DFT results

r²SCAN gives the (100) face of LaCN₂F (Cmcm) (5.8 Å thick film) an electron affinity (EA) of 1.60 eV.